| compound | symmetry | method | elastic stiffness constant C$_{11}$ [GPa] | elastic stiffness constant C$_{12}$ [GPa] | elastic stiffness constant C$_{13}$ [GPa] | elastic stiffness constant C$_{22}$ [GPa] | elastic stiffness constant C$_{23}$ [GPa] | elastic stiffness constant C$_{33}$ [GPa] |
|---|---|---|---|---|---|---|---|---|
| orthorhombic copper germanate | #51 | r2SCAN+rVV10 | 49.8 | 33.7 | 43.9 | 344 | 42.1 | 78.9 |